Computed values

[HSE] PtAsN [P213]: calculated bandgap = 1.46 eV
[N12] Cu2HfPd5 [I4/mmm, tetragonal]: calculated bandgap = 0.00 eV
[HSE] SnTe3 (100) surface [P4/nmm, tetragonal], film 4.4 angstroms in thickness: calculated bandgap = 0.00 eV
[HSE] Ag2HgS3SnTe [Cm, monoclinic]: calculated bandgap = 0.69 eV
[r2SCAN+D3(BJ)] Sn2Mo2S5Se3 [Cm], sheet, 2 layers: calculated bandgap = 0.22 eV
[GGA-PBEsol] CFe2Sn2Y2 (010) surface [C2/m, monoclinic], film 10.1 angstroms in thickness: calculated bandgap = 0.00 eV
[optB88-vdW] LaPdSn2 (001) surface [Cmcm, orthorhombic], film 9.3 angstroms in thickness: calculated bandgap = 0.00 eV
[mBEEF] AcOPZn [P4/nmm, tetragonal]: calculated bandgap = 0.93 eV
[HSE] MnN3Sr3 [P63/m, hexagonal]: calculated bandgap = 0.00 eV
[optB88-vdW] Nb3Ir5 [Amm2]: calculated bandgap = 0.00 eV
[r2SCAN+SOC] Pd2SnY [P63/mmc, hexagonal]: calculated bandgap = 0.00 eV [experiment: Pd2SnY (D0_3 (BiF3 type), Fm-3m): band gap 0 eV (a metal, no gap)]
[HSEsol] AuCuPt2 (11-20) surface [P63/mmc, hexagonal], film 6.9 angstroms in thickness: calculated bandgap = 0.00 eV